[DFT (r2SCAN)] Rh (#225), Mn_Rh–Mn_Rh defect pair, 108 sites, pair separation 3.78 Å, site-to-site distance 3.81 Å, 4 host atoms adjacent to both, ferromagnetic (parallel) spins (remark: this functional magnetizes the host in some of these cells, perhaps spuriously): magnetic moment of Mn = 3.71 μB
[RPBE on r2SCAN geometries] V2N (#162), Mn atom occupying a vanadium lattice site (Mn(V)): magnetic moment of Mn = 2.14 μB
[DFT (r2SCAN)] CuAl2 (I4/mcm), Mn-F pair (Mn on Cu's site and interstitial F), θ phase structure, 96-site supercell, 4.24 Å apart, sharing no host neighbours, F beside 2 Al (remark: the functionals find different magnetic states): magnetic moment of Mn = 2.73 μB, magnetic moment of F = 0.00 μB
[RPBE on r2SCAN geometries] V2AlC (#194), Mn atom occupying a vanadium lattice site (Mn(V)): magnetic moment of Mn = 2.00 μB